Crystal & System & Method & Remark & ¹⁸¹Ta isotropic hyperfine constant a [MHz] \\
\hline
aluminum nitride AlN & Ta incorporated on the Al sublattice (Ta$_\text{Al}$), charge 0, spin 1, about C3v symmetry, nucleus: Ta with 5 N at 2.04 to 2.65 Å, part of the defect and with the most spin & DD-PBE0 on HSE06 geometries & transition-metal guests' couplings missed their lab check; much of the isotropic part may be the PAW potential's error; the PAW potential made test molecules' isotropic parts too large; the orbital term is left out, and may be large; the isotropic part lacks core polarization & -393 \\